Within HSE, Ta at the Hf position in hafnium oxide HfO2 in Pca21, orthorhombic (spin-polarized, total moment 0 μB at charge state +1 and 1 μB at charge state 0) (remark: such barriers missed their lab check, and real ones can be far lower) is found to have an activation barrier for capture of an electron at charge +1, Marcus model of 0.07 eV. Within HSE, the complex formed by F in an interstitial position and a substitutional Au dopant in diamond cubic Si in Fd-3m, cubic (spin-polarized, total moment 0 μB at charge state +2 and 1 μB at charge state +1) (remark: it has rearranged away from the named sites; such barriers missed their lab check, and real ones can be far lower) is found to have an activation barrier for capture of an electron at charge +2, Marcus model of 1.91 eV, a classical activation energy for hole capture at charge +1, from the CC diagram of 0.00 eV and a Marcus-theory energy barrier to hole capture, initial charge +1 of 0.00 eV.